DFT results

compound	system	functional	remark	result
OH-terminated α-cristobalite SiO2(101) with 4.9 single Si-OH groups per nm²	band of the O-H stretch of hydrogen-bonded OH bonded to Si (one mode per cell) at the reacting site before the step B-O-H* + Hf(NMe2)4 → B-O-Hf(NMe2)3* + HNMe2 (earlier: BCl3 binds at O-H and loses Cl as HCl, then H2O replaces the grafted group's Cl with OH, releasing HCl (twice)), 1.6 nm² per periodic cell	r²SCAN+rVV10	such values missed their lab check in r2SCAN+rVV10; rough for a hydrogen-bonded group	Morse estimate of the anharmonic vibrational wave number 3369 cm⁻¹
2H-aluminum nitride	Sc_{Al}-V_{Al} pair, charge -3, atom: Sc with 5 N at 1.94 to 2.65 Å, part of the defect	r²SCAN	-	ground-state partial charge on scandium from Bader analysis 1.85 e